Simulation summary

MoZnN₂ (space group P6₃mc, no. 186) (carriers: both) was studied in hybrid DFT (HSE06), where its HSE06 conduction-band effective mass in the light-mass direction equals 0.33 mₑ, its maximum eigenvalue of the electron effective mass tensor at the HSE06 level equals 0.93 mₑ, its density of states effective mass for electrons m_de with the HSE06 hybrid functional equals 1.58 mₑ, its assured electron density-of-states effective mass (HSE06) equals 1.58 mₑ, its HSE06 Fermi surface complexity factor for electrons equals 4.5 and its assured electron complexity factor (HSE06) equals 4.5.
ordered Zr₀.₅Ti₀.₅S₃ (space group Pm, no. 6) (carriers: electrons) was studied in a calculation of masses (PBEsol's bands fitted to HSE06's, without spin-orbit coupling), where its HSE06 conduction-band effective mass in the light-mass direction equals 0.36 mₑ, its maximum eigenvalue of the electron effective mass tensor at the HSE06 level equals 4.46 mₑ, its density of states effective mass for electrons m_de with the HSE06 hybrid functional equals 1.25 mₑ, its assured electron density-of-states effective mass (HSE06) equals 1.25 mₑ, its HSE06 Fermi surface complexity factor for electrons equals 2.0 and its assured electron complexity factor (HSE06) equals 2.0.
ZrSeS₂ (space group P2₁/m, no. 11) (carriers: electrons) was studied in a calculation of masses (PBEsol's bands fitted to HSE06's, without spin-orbit coupling), where its HSE06 conduction-band effective mass in the light-mass direction equals 0.18 mₑ, its maximum eigenvalue of the electron effective mass tensor at the HSE06 level equals 2.83 mₑ, its density of states effective mass for electrons m_de with the HSE06 hybrid functional equals 0.91 mₑ, its assured electron density-of-states effective mass (HSE06) equals 0.72 mₑ, its HSE06 Fermi surface complexity factor for electrons equals 3.4 and its assured electron complexity factor (HSE06) equals 3.1.
Within a calculation of masses (PBEsol's bands fitted to HSE06's, with spin-orbit coupling only for holes), CaCsICl₂ (space group Cmcm, no. 63) (carriers: both) is found to have a HSE06 conduction-band effective mass in the light-mass direction of 0.38 mₑ, a maximum eigenvalue of the electron effective mass tensor at the HSE06 level of 0.94 mₑ, a density of states effective mass for electrons m_de with the HSE06 hybrid functional of 1.04 mₑ, an assured electron density-of-states effective mass (HSE06) of 0.41 mₑ, a HSE06 Fermi surface complexity factor for electrons of 2.2 and an assured electron complexity factor (HSE06) of 1.0.
Mg₅SrAs₄ (space group P3̄m1, no. 164) (carriers: electrons) was studied in a calculation of masses (PBEsol's bands fitted to HSE06's, without spin-orbit coupling), where its HSE06 conduction-band effective mass in the light-mass direction equals 0.28 mₑ, its maximum eigenvalue of the electron effective mass tensor at the HSE06 level equals 1.80 mₑ, its density of states effective mass for electrons m_de with the HSE06 hybrid functional equals 1.71 mₑ, its assured electron density-of-states effective mass (HSE06) equals 1.71 mₑ, its HSE06 Fermi surface complexity factor for electrons equals 9.3 and its assured electron complexity factor (HSE06) equals 9.3.
Within hybrid DFT (HSE06), Ca3AsN (space group Pnma) (carriers: both) is found to have a HSE06 conduction-band effective mass in the light-mass direction of 0.32 mₑ, a maximum eigenvalue of the electron effective mass tensor at the HSE06 level of 0.54 mₑ, a density of states effective mass for electrons m_de with the HSE06 hybrid functional of 0.55 mₑ, an assured electron density-of-states effective mass (HSE06) of 0.55 mₑ, a HSE06 Fermi surface complexity factor for electrons of 1.4 and an assured electron complexity factor (HSE06) of 1.4.
Within a calculation of masses (PBEsol's bands fitted to HSE06's, with spin-orbit coupling), ZnGe₄S₅ (space group P3m1, no. 156) (carriers: electrons) is found to have a HSE06 conduction-band effective mass in the light-mass direction of 0.38 mₑ, a maximum eigenvalue of the electron effective mass tensor at the HSE06 level of 0.54 mₑ, a density of states effective mass for electrons m_de with the HSE06 hybrid functional of 1.47 mₑ, an assured electron density-of-states effective mass (HSE06) of 1.47 mₑ, a HSE06 Fermi surface complexity factor for electrons of 6.6 and an assured electron complexity factor (HSE06) of 6.6.